Calculated properties

ordered GaTe0.5Se0.25S0.25, sheet by PET-OMAD-S+D3(BJ) (machine-learned potential) -> ΔH_f -0.30 eV atom⁻¹